Simulation summary

In<sub>3</sub>GaP<sub>4</sub> [Pm-3m] was studied in GGA-PBEsol (remark: doubtful: the cell and its end members may not have kept one structure), where its ΔE<sub>mix</sub> vs. Fm-3m InP and Fm-3m GaP equals 33.74 meV per atom.
InGa<sub>3</sub>P<sub>4</sub> [Pm-3m] was studied in GFN1-xTB (tight binding) (remark: doubtful: the cell and its end members may not have kept one structure), where its ΔE<sub>mix</sub> vs. Fm-3m InP and Fm-3m GaP equals -107.6 meV per atom.
Within TPSS, InGaP<sub>2</sub> [P4/mmm] (remark: doubtful: it includes the strain energy of another functional's geometry) is found to have a ΔE<sub>mix</sub> vs. Fm-3m InP and Fm-3m GaP of 50.47 meV per atom.